{"compound": "AlOZr3", "space_group": "Cmcm", "system": "H_{i}^{0} defect, 30-atom cell", "method": "DFT-PBEsol", "density of electronic states g(E) within roughly 0.4 eV on either side of the Fermi level [states/eV per atom]": 0.585}
{"compound": "Ba2Ga4Pd3Sn", "space_group": "C222", "system": "Al_{Ga} defect (site 1 of 3), 1 in 12", "method": "hybrid DFT (HSE06)", "density of electronic states g(E) within roughly 0.4 eV on either side of the Fermi level [states/eV per atom]": 0.449}
{"compound": "Ba2Nb5O9", "space_group": "P4/mmm", "system": "Ta substituting for Nb (5-fold site), 1 in 10", "method": "DFT-PBEsol", "density of electronic states g(E) within roughly 0.4 eV on either side of the Fermi level [states/eV per atom]": 0.206}
{"compound": "Ga2GeRh2", "space_group": "P-3m1", "system": "Si_{Ga} defect, 1 in 12", "method": "HISS", "density of electronic states g(E) within roughly 0.4 eV on either side of the Fermi level [states/eV per atom]": 0.289}
{"compound": "Ba3CaMg", "space_group": "Cmcm", "system": "neutral Ca-on-Ba antisite (4-fold site), 30-atom cell", "method": "r2SCAN+SOC", "density of electronic states g(E) within roughly 0.4 eV on either side of the Fermi level [states/eV per atom]": 1.340}
{"compound": "HfIr4Zn2Zr", "space_group": "P4/mmm", "system": "Sc_{Zr} defect, 1 in 4", "method": "DFT-PBEsol", "remark": "doubtful", "density of electronic states g(E) within roughly 0.4 eV on either side of the Fermi level [states/eV per atom]": 0.176}
{"compound": "CuMgPt2Ti2Zn2", "space_group": "P-4m2", "system": "Zn_{Ti}^{0} defect, 32-atom cell", "method": "DFT (r2SCAN)", "density of electronic states g(E) within roughly 0.4 eV on either side of the Fermi level [states/eV per atom]": 0.519}
{"compound": "YCu4Ga", "space_group": "Cmmm", "system": "In substituting for Ga, 1 in 6", "method": "DFT-PBEsol", "density of electronic states g(E) within roughly 0.4 eV on either side of the Fermi level [states/eV per atom]": 0.491}
{"compound": "V6GeSb", "space_group": "Pm-3", "system": "neutral Sb-on-Ge antisite, 32-atom cell", "method": "DFT (r2SCAN)", "density of electronic states g(E) within roughly 0.4 eV on either side of the Fermi level [states/eV per atom]": 0.966}
{"compound": "TaSn3S8", "space_group": "P-3m1", "method": "DFT (r2SCAN)", "density of electronic states g(E) within roughly 0.4 eV on either side of the Fermi level [states/eV per atom]": 0.175}
{"compound": "Ag2Cr2NiSe6", "space_group": "C2/m", "method": "DFT (r2SCAN)", "density of electronic states g(E) within roughly 0.4 eV on either side of the Fermi level [states/eV per atom]": 0.265, "largest local spin magnetic moment μ_spin [μ_B]": 2.982}
{"compound": "GaNi4Zr", "space_group": "F-43m", "system": "Zr_{Ni}^{0} defect, 24-atom cell", "method": "r2SCAN-L", "density of electronic states g(E) within roughly 0.4 eV on either side of the Fermi level [states/eV per atom]": 0.726}
{"compound": "InLaMgZn2", "space_group": "F222", "method": "SOGGA", "density of electronic states g(E) within roughly 0.4 eV on either side of the Fermi level [states/eV per atom]": 0.563}
{"compound": "F6GaNi", "space_group": "R-3", "system": "Ge_{Ga} defect, 1 in 4", "method": "vdW-DF2", "density of electronic states g(E) within roughly 0.4 eV on either side of the Fermi level [states/eV per atom]": 0.271, "electron spin polarization in an energy window around EF [%]": 49.55, "net spin magnetisation per cell [μ_B]": 5, "largest local spin magnetic moment μ_spin [μ_B]": 1.370}
{"compound": "AlNb2Ru6Ti3", "space_group": "Pmm2", "system": "Ta_{Ti} defect (next to 8 Ru), 1 in 6", "method": "DFT-PBEsol", "remark": "doubtful: the average over energy may be far from the value at the Fermi level itself, and can even change the other way", "density of electronic states g(E) within roughly 0.4 eV on either side of the Fermi level [states/eV per atom]": 0.661}
{"compound": "FeScZr2", "space_group": "P4mm", "system": "Vac_{Zr}^{0} defect (14-fold site), 32-atom cell", "method": "DFT (r2SCAN)", "density of electronic states g(E) within roughly 0.4 eV on either side of the Fermi level [states/eV per atom]": 0.883}
{"compound": "AuSr2", "space_group": "I4/mcm", "method": "DFT (r2SCAN)", "density of electronic states g(E) within roughly 0.4 eV on either side of the Fermi level [states/eV per atom]": 0.746}
{"compound": "MgPd2", "space_group": "Pnma", "method": "rev-vdW-DF2", "density of electronic states g(E) within roughly 0.4 eV on either side of the Fermi level [states/eV per atom]": 0.369}
{"compound": "B2Ca3PdPt6", "space_group": "C2/m", "method": "DFT-PBEsol", "density of electronic states g(E) within roughly 0.4 eV on either side of the Fermi level [states/eV per atom]": 0.265}
{"compound": "SrLaGa2", "space_group": "P-1", "system": "neutral Sr interstitial, 32-atom cell", "method": "DFT-PBEsol", "density of electronic states g(E) within roughly 0.4 eV on either side of the Fermi level [states/eV per atom]": 0.750}
{"compound": "Hf3NiGe2", "space_group": "Pnma", "method": "HISS", "density of electronic states g(E) within roughly 0.4 eV on either side of the Fermi level [states/eV per atom]": 0.374}
{"compound": "CGa6Hf10", "space_group": "P-31m", "system": "Vac_{Hf}^{0} defect (site 3 of 3), 34-atom cell", "method": "DFT-PBEsol", "density of electronic states g(E) within roughly 0.4 eV on either side of the Fermi level [states/eV per atom]": 0.731}
{"compound": "AuCu3Sn4Sr2", "space_group": "P-4m2", "system": "Vac_{Sn}^{0} defect (site 1 of 3), 30-atom cell", "method": "hybrid DFT (HSE06)", "density of electronic states g(E) within roughly 0.4 eV on either side of the Fermi level [states/eV per atom]": 0.358}
{"compound": "Ag8Ga", "space_group": "I4/mmm", "method": "r2SCAN-L", "density of electronic states g(E) within roughly 0.4 eV on either side of the Fermi level [states/eV per atom]": 0.275}
{"compound": "CoFe4Pt", "space_group": "P2/m", "method": "DFT-PBEsol", "density of electronic states g(E) within roughly 0.4 eV on either side of the Fermi level [states/eV per atom]": 0.857, "electron spin polarization in an energy window around EF [%]": -50.74, "largest local spin magnetic moment μ_spin [μ_B]": 2.658}
{"compound": "LaSn4Y3", "space_group": "Cm", "method": "DFT (r2SCAN)", "density of electronic states g(E) within roughly 0.4 eV on either side of the Fermi level [states/eV per atom]": 0.572, "modulus of rigidity (Hill average) [GPa]": 34.63, "isotropic Young's modulus in the Voigt–Reuss–Hill (VRH) scheme [GPa]": 88.45, "mixing enthalpy with respect to Cmcm LaSn and Cmcm YSn [meV per atom]": 20.21, "Poisson's ratio (Voigt–Reuss–Hill average)": 0.277, "longitudinal sound speed in the polycrystalline material [km/s]": 4.207}
{"compound": "Ga3Ir4La2Sc", "space_group": "C222", "system": "Ru_{Ir} defect (site 3 of 3), 1 in 12", "method": "hybrid DFT (HSE06)", "density of electronic states g(E) within roughly 0.4 eV on either side of the Fermi level [states/eV per atom]": 0.420}
{"compound": "C3Hf2Mo2", "space_group": "P-1", "system": "Vac_{C}^{0} defect (next to 4 Hf and 2 Mo), 35-atom cell", "method": "rev-vdW-DF2", "density of electronic states g(E) within roughly 0.4 eV on either side of the Fermi level [states/eV per atom]": 0.411}
{"compound": "ZrMn6Ge6", "space_group": "P6/mmm", "system": "Ga substituting for Ge (site 2 of 3), 16.7% Ga", "method": "DFT (LDA)", "density of electronic states g(E) within roughly 0.4 eV on either side of the Fermi level [states/eV per atom]": 0.788, "electron spin polarization in an energy window around EF [%]": 26.03, "net spin magnetisation per cell [μ_B]": 10.18, "largest local spin magnetic moment μ_spin [μ_B]": 1.734}
{"compound": "A15 Nb3Al", "space_group": "Pm-3n", "system": "Cd substituting for Al, 12.5% Cd", "method": "MVS", "density of electronic states g(E) within roughly 0.4 eV on either side of the Fermi level [states/eV per atom]": 1.163}
{"compound": "Ag5Ba6Ga", "space_group": "C2/m", "system": "In_{Ag} defect (site 3 of 3), 1 in 10", "method": "r2SCAN+SOC", "density of electronic states g(E) within roughly 0.4 eV on either side of the Fermi level [states/eV per atom]": 0.738}
{"compound": "Bi2Hf4PSb", "space_group": "P-3m1", "system": "Ag_{Sb} defect, 1 in 4", "method": "DFT-PBEsol", "density of electronic states g(E) within roughly 0.4 eV on either side of the Fermi level [states/eV per atom]": 0.431}